Calculated properties

wurtzite GaN (P63mc), F on N's site next to Mg on Ga's site, charge 0, spin 1/2, about C1 symmetry, nucleus: Ga with 4 N at 1.94 to 1.95 Å, 3.15 Å from the atom with the most spin by HSE06 (remark: this charge is never the stable one; the isotropic part lacks core polarization) => principal ⁶⁹Ga hyperfine value (smallest in size) 66.4 MHz, principal ⁶⁹Ga hyperfine value (middle in size) 67.0 MHz, principal ⁶⁹Ga hyperfine value (largest in size) 76.2 MHz
gaseous NH, name: imidogen by binary-encounter-Bethe (BEB) theory on G0W0 levels//ωB97X-D3(BJ) (remark: not checked against measurements) => electron-impact ionization rate coefficient (Maxwellian electrons, kT = 2 eV) 1.6e-17 m³/s, electron-impact ionization rate coefficient (Maxwellian electrons, kT = 3 eV) 2.1e-16 m³/s, electron-impact ionization rate coefficient (Maxwellian electrons, kT = 5 eV) 1.9e-15 m³/s, electron-impact ionization rate coefficient (Maxwellian electrons, kT = 10 eV) 1.2e-14 m³/s